First-principles data

Si(111), with one H on each top Si atom, etch step (*Si)GeH2Cl + HF(g) + H2O(g) → *SiH + GeH2ClF(g) + H2O(g) (HF breaking the last Ge-Si back bond, with H2O as the proton's relay), 1.15 nm² cell
functional: HSE06-D3(BJ)//r2SCAN+rVV10
remark: r2SCAN+rVV10 missed its lab check on barriers
energy barrier from the adsorbed state: 1.89 eV
energy of the transition state relative to the isolated reactants: 1.14 eV
reverse barrier from the adsorbed products: 1.50 eV